Calculated properties

| Compound | Functional | Shortest bond from adsorbate C to surface Rh [Å] | C-O bond length within the adsorbate [Å] | O-H bond length within the adsorbate [Å] |
|---|---|---|---|---|
| COH* on Rh(111) | rev-vdW-DF2 | 1.98 | 1.33 | 0.98 |